First-principles data

Formula & Symmetry & Case & Functional & Remark & Result \\
\hline
Na2BiSbO6 & R3 & - & r2SCAN & - & ΔH$_{mix}$ relative to NaSbO$_3$ (R$\bar{3}$) and NaBiO$_3$ (R$\bar{3}$) 3.322 meV atom⁻¹ \\
ordered Sn$_{0.5}$Ge$_{0.25}$Si$_{0.25}$O$_2$ & Cmm2 & neutral Si$_\text{Sn}$ defect (site 2 of 2), periodic cell with 24 atoms & PBE+D3 & - & theoretical largest gap near E$_F$ 0.807 eV; theoretical ε(lowest unoccupied) − ε(highest occupied) 0.807 eV \\
Al$_2$Ga$_4$P$_2$As$_3$Sb & Cm & - & GFN1-xTB (tight binding) & - & compression modulus 63 GPa \\
Ga$_2$CS & R3m & - & PW91 & doubtful: it includes the strain energy of another functional's geometry & formation enthalpy -0.1 eV atom⁻¹ \\
AuAg (010) surface & Pmmn & 8.1 Å slab & PBEsol & doubtful & electronic DOS in a window of about ±0.2 eV centered on the Fermi energy 0.323 states/eV per atom \\
GeSb$_2$SeTe$_3$ & R3m & atomically thin sheet, layer number N = 1 & r2SCAN+rVV10 & - & theoretical lowest direct bandgap 0.860 eV \\
Cd$_6$SSe$_5$ & P3m1 & Te$_\text{Se}$ defect (site 3 of 5), 1 out of 15 & PBEsol & - & lattice constant a 4.292 Å; c 21.03 Å; ⟨d$_{NN}$⟩ (dopant site, 4-fold coordination) 2.774 Å; lattice volume change on a per-atom basis 1.107 % \\
TiPtSi2 & P21/m & - & PET-OMAD-S (machine-learned potential) & - & compression modulus 150 GPa \\